{"formula": "Ni3Co4", "sg": "No. 166", "xc": "r2SCAN+rVV10, for the best-conducting or the mean polarisation", "remark": "above a zero of ε1 at 10.63 eV that is too damped to count", "energy of the lowest plasmon for the best-conducting or the mean polarisation [eV]": 11.95}
{"formula": "Sn6HgAu12", "sg": "No. 148", "xc": "r2SCAN+rVV10, for the best-conducting or the mean polarisation", "energy of the lowest plasmon for the best-conducting or the mean polarisation [eV]": 10.85}
{"formula": "Sr4NiZn3", "sg": "Pm", "case": "wavelength: 555, thickness: 200", "xc": "r2SCAN, for the best-conducting or the mean polarisation", "energy of the lowest plasmon for the best-conducting or the mean polarisation [eV]": 5.49}
{"formula": "LiY3Te4", "sg": "I4/mmm", "xc": "r2SCAN+rVV10, for the best-conducting or the mean polarisation", "energy of the lowest plasmon for the best-conducting or the mean polarisation [eV]": 1.56}
{"formula": "Bi2MgBa", "sg": "No. 139", "xc": "r2SCAN+rVV10, for the best-conducting or the mean polarisation", "energy of the lowest plasmon for the best-conducting or the mean polarisation [eV]": 1.65}
{"formula": "Ti4ScN6", "sg": "No. 63", "case": "wavelength: 5000, thickness: 10", "xc": "r2SCAN, for the best-conducting or the mean polarisation", "remark": "above a zero of ε1 at 1.05 eV that is too damped to count", "energy of the lowest plasmon for the best-conducting or the mean polarisation [eV]": 12.47}
{"formula": "Ti6ON5", "sg": "No. 12", "case": "wavelength: 633, thickness: 10", "xc": "r2SCAN, for the best-conducting or the mean polarisation", "remark": "above a zero of ε1 at 3.25 eV that is too damped to count", "energy of the lowest plasmon for the best-conducting or the mean polarisation [eV]": 12.44}
{"formula": "Sc2Ni6C", "sg": "P4/mmm", "xc": "r2SCAN, for the best-conducting or the mean polarisation", "remark": "above a zero of ε1 at 0.56 eV that is too damped to count", "energy of the lowest plasmon for the best-conducting or the mean polarisation [eV]": 10.86}
{"formula": "half-Heusler SnAuMg", "xc": "r2SCAN, for the best-conducting or the mean polarisation", "energy of the lowest plasmon for the best-conducting or the mean polarisation [eV]": 2.13}
{"formula": "Y5Ge2O12", "sg": "No. 12", "xc": "r2SCAN, for the best-conducting or the mean polarisation", "energy of the lowest plasmon for the best-conducting or the mean polarisation [eV]": 1.08}
{"formula": "Bi12YO20", "sg": "No. 197", "xc": "r2SCAN, for the best-conducting or the mean polarisation", "energy of the lowest plasmon for the best-conducting or the mean polarisation [eV]": 0.48}
{"formula": "Nd2Ga2Ge", "sg": "Cmcm", "xc": "r2SCAN, for the best-conducting or the mean polarisation", "remark": "above a zero of ε1 at 1.10 eV that is too damped to count", "energy of the lowest plasmon for the best-conducting or the mean polarisation [eV]": 13.92}
{"formula": "Ta5W4", "sg": "I4/mmm", "xc": "r2SCAN+rVV10, for the best-conducting or the mean polarisation", "remark": "above a zero of ε1 at 1.98 eV that is too damped to count", "energy of the lowest plasmon for the best-conducting or the mean polarisation [eV]": 23.96}
{"formula": "TaZr4C4", "sg": "No. 87", "case": "wavelength: 633, thickness: 10", "xc": "PBEsol, for the best-conducting or the mean polarisation", "remark": "above a zero of ε1 at 1.11 eV that is too damped to count", "energy of the lowest plasmon for the best-conducting or the mean polarisation [eV]": 19.61}
{"formula": "Cu2Mg", "sg": "No. 194", "xc": "r2SCAN, for the best-conducting or the mean polarisation", "energy of the lowest plasmon for the best-conducting or the mean polarisation [eV]": 11.01}
{"formula": "Th4Ge3S", "sg": "I4/mmm", "xc": "r2SCAN, for the best-conducting or the mean polarisation", "remark": "above a zero of ε1 at 1.01 eV that is too damped to count", "energy of the lowest plasmon for the best-conducting or the mean polarisation [eV]": 14.51}
{"formula": "IrCrO4", "sg": "No. 65", "case": "wavelength: 633, thickness: 10", "xc": "r2SCAN, for the best-conducting or the mean polarisation", "remark": "above a zero of ε1 at 0.68 eV that is too damped to count", "energy of the lowest plasmon for the best-conducting or the mean polarisation [eV]": 11.70}
{"formula": "Au3Pd2Ba3", "sg": "No. 189", "xc": "r2SCAN, for the best-conducting or the mean polarisation", "remark": "above a zero of ε1 at 0.63 eV that is too damped to count", "energy of the lowest plasmon for the best-conducting or the mean polarisation [eV]": 8.17}
{"formula": "SrBiMn2O6", "sg": "I4mm", "xc": "r2SCAN+rVV10, for the best-conducting or the mean polarisation", "remark": "above a zero of ε1 at 1.28 eV that is too damped to count", "energy of the lowest plasmon for the best-conducting or the mean polarisation [eV]": 10.74}
{"formula": "NiYGeSi", "sg": "No. 63", "xc": "r2SCAN, for the best-conducting or the mean polarisation", "remark": "above a zero of ε1 at 1.19 eV that is too damped to count", "energy of the lowest plasmon for the best-conducting or the mean polarisation [eV]": 16.73}
{"formula": "Mo7Ti", "sg": "No. 123", "xc": "r2SCAN, for the best-conducting or the mean polarisation", "remark": "above a zero of ε1 at 2.85 eV that is too damped to count", "energy of the lowest plasmon for the best-conducting or the mean polarisation [eV]": 11.14}
{"formula": "GaV2C MAX phase", "xc": "r2SCAN, for the best-conducting or the mean polarisation", "remark": "above a zero of ε1 at 1.39 eV that is too damped to count", "energy of the lowest plasmon for the best-conducting or the mean polarisation [eV]": 14.51}
{"formula": "BiSc4Te3", "sg": "I4/mmm", "xc": "r2SCAN+rVV10, for the best-conducting or the mean polarisation", "remark": "above a zero of ε1 at 1.41 eV that is too damped to count", "energy of the lowest plasmon for the best-conducting or the mean polarisation [eV]": 16.75}
{"formula": "delafossite PdCoO2", "xc": "r2SCAN, for the best-conducting or the mean polarisation", "remark": "above a zero of ε1 at 1.03 eV that is too damped to count", "energy of the lowest plasmon for the best-conducting or the mean polarisation [eV]": 8.68}